Calculated properties

| formula | symmetry | system | functional | result |
|---|---|---|---|---|
| B33 NiTi | - | -1% equibiaxial strain in (001) | PBEsol | DOS within ~0.2 eV of EF 0.699 states/eV per atom; ⟨vF⟩ 2.096 10⁵ m/s; strain-induced change in total energy 1.632 meV atom⁻¹; mean in-plane normal stress in the tension-positive convention -2.033 GPa |
| CsRbMg2As2 | P4mm | - | vdW-DF3-opt1 | volume 29.0 Å^3/atom |
| Nb1 Rb3 Se1 Te3 | R3m, no. 160 | -1.2% equibiaxial strain in (0001) | r2SCAN | static εr 8.3 |
| aluminum boride (AlB2) | P6/mmm, no. 191 | -1.2% [11-20] uniaxial strain | HSE06 | lowest optical phonon frequency at Γ (imaginary shown as negative) 298.8 cm^-1 |